Tl2Se5 (C2/m)
functional: GLLB-SC
mean electron mass: 0.21 electron masses

Ti4IrRh (P4/mmm), (101) surface, 11.6 Å film
functional: DFT-r2SCAN
surface energy: 2.52 J/m²

Cd3SSe2 (Cc), (010) surface, 6.4 Å film
functional: DFT-HSE06
surface energy: 0.38 J/m²

BiPdTe (P213), neutral hydrogen at an interstitial site, 24-atom cell, from the pure elements
functional: PET-OMAD-S (machine-learned potential)
defect formation energy: 0.44 eV